First-principles data

compound & symmetry & system & method & remark & result \\
\hline
In-Ga-O in the amorphous phase (In:Ga at. ratio 1:2) & - & O atom (bonded to 1 In and 2 Ga; 3.32 Å from the defect) at an O vacancy (charge +2; the missing O was bonded to 4 In; nearest metals In at 2.0 Å, In at 2.2 Å, In at 2.5 Å, Ga at 3.2 Å and In at 3.5 Å) & LAK on r2SCAN geometries & such values missed their lab check; a learned potential made the glass; includes a lasting rearrangement of the glass; the sign means little, as η is near 1 & nuclear quadrupole coupling constant C_Q of ¹⁷O 4.00 MHz \\
copper & Fm$\bar{3}$m, #225 & atomic Cl adsorbate on the (111)-oriented surface, Cl adsorbed in a threefold fcc hollow at the close-packed B step (triangular microfacet), coordinated to 2 edge and 1 terrace Cu, one adsorbate every 7.6 Å along the step, unreconstructed stepped (332) with 11.7 Å wide terraces & RPBE on rescaled PBEsol geometries & not checked against measurements & ΔE vs. lowest-energy terrace site -0.27 eV \\
Ga-Zn-O in the amorphous phase (Ga:Zn at. ratio 2:1) & - & Ga atom (bonded to 4 O; 3.55 Å from the defect) (the higher in coupling of 2 such) at an O vacancy holding two H (charge +2; as one H on metal and a hydroxyl; the missing O was bonded to 3 Ga; nearest metals Ga at 1.6 Å, Ga at 2.0 Å, Ga at 2.3 Å, Zn at 3.1 Å and Ga at 3.2 Å) & r2SCAN & such values missed their lab check; a learned potential made the glass & ⁷¹Ga quadrupole coupling constant (C_Q) 19.9 MHz; electric-field-gradient (EFG) asymmetry η 0.23 \\
bixbyite dysprosium oxide & - & $\mathrm{Al_{i}}$, Δμ$_{i}$ = 0 for all elements, relative to the elemental phases & HSE06 & a lower state may be missing; the guest's 4f shell is frozen; not checked against measurements & formation energy with the Fermi level at midgap -0.66 eV; most stable charge state with the Fermi level at midgap 3 e; formation energy E$_{f}$ of the defect with charge +3 for a Fermi level at the top of the valence band -8.87 eV; formation energy E$_{f}$ of the defect with charge +2 for a Fermi level at the top of the valence band -4.69 eV; formation energy E$_{f}$ of the defect with charge +1 for a Fermi level at the top of the valence band -0.20 eV; formation energy E$_{f}$ of the defect with charge 0 for a Fermi level at the top of the valence band 4.60 eV \\
In-Ga-O in the amorphous phase (In:Ga at. ratio 2:1) & - & In atom (neighbours O at 2.08, 2.11, 2.14, 2.29 and 2.31 Å; nearest metal In at 3.06 Å; 2.13 Å from the defect) at an O vacancy (charge +1; the missing O was bonded to 4 In; nearest metals In at 1.9 Å, In at 2.1 Å, In at 2.3 Å, In at 2.5 Å and Ga at 3.4 Å) & HSE06 on r2SCAN geometries & not checked against measurements; a learned potential made the glass; it may ionize in a larger cell; this method's Ga and In couplings were 30 to 70% too small in two measured radicals; the isotropic part lacks core polarization; this form is never the stable one in HSE06 & isotropic hyperfine parameter a for In-115 1012 MHz; ¹¹⁵In HFCC (smallest-magnitude principal component) 975 MHz; principal hyperfine parameter A$_{ii}$ of ¹¹⁵In (second largest in magnitude) 977 MHz; ¹¹⁵In hyperfine coupling tensor principal component (largest in magnitude) 1082 MHz \\
hydrogenated amorphous silicon carbonitride (SiCN:H) with 39% H (modelled as Si36N22C28H54) & - & one Ne atom, at one cell's lowest site, centred 2.67 Å from the nearest atom of the undisturbed glass, closest contact Ne to H 2.67 Å, at rest & r2SCAN+rVV10 & the glass is a bond-switching model & atoms-in-molecules (AIM) charge on neon -0.02 e; largest single-atom displacement of the glass network 0.01 Å; strain energy E$_{strain}$ of the host glass 0.00 eV \\
Pt(MeCp)Me3 adsorbed on bare TiN(100) & - & coverage 0.86 per nm², intact & r2SCAN+rVV10 & this method missed its lab check; partly dissociated, with a bond stretched by over 18% & adsorption energy, negative when adsorption is favourable -2.23 eV \\
Si2N2O & Cmc21 & Ti on Si's site, charge -2, spin 1, about C1 symmetry, nucleus: Ti with 1 O at 1.91 Å and 3 N at 2.05 to 2.08 Å, part of the defect and with the most spin & PBEsol on HSE06 geometries & this charge is never the stable one; the ground state is unsure & Voronoi spin population of the atom 1.452 electrons \\
gas-phase dissociative ionization e⁻ + 4-FC6H4NH2 → C6H4F⁺ (SMILES Fc1cc[c]cc1) + NH2 + 2 e⁻ & - & parent molecule: 4-fluoroaniline & B2GP-PLYP-D3(BJ)//ωB97X-D3(BJ) & this method's mean absolute error is over its lab check's limit & reaction threshold energy from thermochemistry at 0 K 12.93 eV \\
[Mg(C$_{2}$H$_{4}$O$_{7}$P$_{2}$)(H$_{2}$O)$_{4}$]²⁻ in aqueous solution & - & octahedral, singlet, ligand bound by 2 phosphoryl O, protonated at alcohol O; ligand, in any protonation state: 1-hydroxyethane-1,1-diphosphonate & B3LYP-D4/C-PCM with no outer waters & - & bond length from Mg to the ligand's phosphoryl O 2.036 Å; minimum Mg–O(H2O) bond distance 2.117 Å; longest Mg–OH2 bond length 2.130 Å \\
In-Zn-O in the amorphous phase (In:Zn at. ratio 1:1) & - & In atom (bonded to 6 O at 2.09 to 2.33 Å), quenched, defect-free, sample ID 4 & HSE06 on r2SCAN geometries & such values missed their lab check, which had only other elements; a learned potential made the glass & ¹¹⁵In quadrupolar coupling constant C_Q -253 MHz \\
one Hf atom on free-standing monolayer GaS with one S vacancy in the upper face & - & - & HSE06+rVV10 on r2SCAN+rVV10 geometries & not checked against measurements; a trap on the path costs more to leave; from below, a trap on the path costs more to leave; assumes that the spin changes freely; leaving the opening costs more & through-sheet diffusion barrier from above, starting at the landing site 2.25 eV; E$_{a}$ for penetration of the sheet from below, from the landing site 0.12 eV \\